Compound & System & Theory & Remark & Result \\
\hline
Si dangling bond (backed by three N) after S addition, near the interface of Si$_{3}$N$_{4}$ on the polar faces of GaN & GaN(000$\bar{1}$)/a-Si$_{3}$N$_{4}$, N face, interface 2, distance 1.0 Å into a-Si$_{3}$N$_{4}$ & DFT (r2SCAN) & one site in one model; a metastable level in HSE06; a lower structure may be missing; the passivant also bonds to other atoms; the same calculation in HSE06 missed its lab check & transition level above valence band of GaN (0/-1) 1.21 eV \\
vacancy on the Ga site near the interface of SiO$_{2}$ and GaN (1$\bar{1}$00) & 0.6 angstroms inside the GaN from interface 2, at a site with 3 N and 1 O bonds & HISS & one site in one model; a metastable level in HSE06; a nearby site is lower; a lower state of another sort isn't counted; includes a wider rearrangement of the stack; not converged with the cell's size; the same calculation in HSE06 missed its lab check & transition level above valence band of GaN (-1/-2) 3.46 eV \\